Computed values

With PBEsol at r2SCAN's lattice, we obtain for S on Si's site next to interstitial N in diamond cubic Si (space group Fd-3m) (charge 0, Cs symmetry) (remark: may depend on the cell's size and k-points) a mean distance from N to 3 Si neighbours (for the defect's N) of 1.748 Å and a mean distance from S to 3 Si neighbours (for the defect's S) of 2.326 Å.